{"compound": "AlH(CH3)2* on Al/Co-terminated CoAl(110)", "method": "detailed balance with unit sticking on optB88-vdW//rev-vdW-DF2", "remark": "the same calculation in rev-vdW-DF2 missed its lab check on binding energies; some starts fell apart, so it may be short-lived", "log10 of the desorption rate constant in s⁻¹ (200 °C)": -9.0, "log10 of the desorption rate constant in s⁻¹ (300 °C)": -4.5, "log10 of the desorption rate constant in s⁻¹ (400 °C)": -1.4}